Calculated properties

BClGeO₃ (space group No. 198) by HSE06 → theoretical VBM–CBM gap 6.63 eV